Computed values

- AgCaCoH6 [F-43m]: DFT-HSE06 calculated smallest direct gap 4.412 eV
- Cd2HgBe2Te5 [R3m]: DFT-PBEsol stiffness matrix element C13 30.38 GPa, stiffness matrix element C33 100.9 GPa, stiffness matrix element C44 16.19 GPa, Poisson's ratio νH in the Hill approximation 0.320, vL (polycrystal) 3.382 km s⁻¹, transverse sound velocity vt of the polycrystalline aggregate 1.740 km s⁻¹